DFT results

| formula | case | method | d$_{NN}$(Si–Al) at q = 0 [Å] | magnitude of the Si displacement from its lattice site for defect charge 0 [Å] | d$_{NN}$(Si–Al) at q = -1 [Å] | magnitude of the Si displacement from its lattice site for defect charge -1 [Å] | d$_{NN}$(Si–Al) at q = -2 [Å] | magnitude of the Si displacement from its lattice site for defect charge -2 [Å] |
|---|---|---|---|---|---|---|---|---|
| alpha-AlF$_{3}$ | Si replacing F | DD-RSH-CAM | 2.33 | 0.97 | 2.32 | 1.21 | 2.28 | 1.17 |